First-principles data

BaGaGeH in P3m1, (11-20) surface, 4.3 Å film by HSE06 → γ_surf 0.70 J m⁻²